## BInSb2 (P-4m2, tetragonal), -0.8% uniaxial deformation along [001]
hybrid DFT (HSE06) results
density of states N(E) averaged over approximately E_F ± 0.2 eV: 0.028 states/eV per atom

## AuSr2 (Pnnm, orthorhombic), (010) in-plane biaxial strain of +2.4%, no out-of-plane cell relaxation
hybrid DFT (HSE06) results
density of states N(E) averaged over approximately E_F ± 0.2 eV: 0.557 states/eV per atom
strain energy E_s: 6.209 meV atom⁻¹
average in-plane normal stress (+ tensile, − compressive): 0.939 GPa

## C4Nb2SiTi (P3m1, trigonal)
LAK results
density of states N(E) averaged over approximately E_F ± 0.2 eV: 0.443 states/eV per atom

## ε1-Cu3Ge, (010) in-plane biaxial strain of +3%, no out-of-plane cell relaxation
DFT (PBEsol) results
density of states N(E) averaged over approximately E_F ± 0.2 eV: 0.293 states/eV per atom
strain energy E_s: 20.21 meV atom⁻¹
average in-plane normal stress (+ tensile, − compressive): 8.162 GPa